Formula; Theory; Shortest adsorbate-to-substrate Si–Nb bond distance [Å]; Minimum Si-Si bond length between adsorbate and surface [Å]; Shortest adsorbate-to-substrate H–Nb bond distance [Å]; Shortest adsorbate-to-substrate C–Si bond distance [Å]; Shortest adsorbate-to-substrate C–Nb bond distance [Å]; Maximum Si–H bond distance in the adsorbate [Å]
ring fragment cyclo[CH(SiH₂)CHCHCHCH] adsorbed on the Si-terminated NbSi₂(10-12) facet; rev-vdW-DF2; 2.69; 2.72; 1.95; 1.93; 2.77; 1.63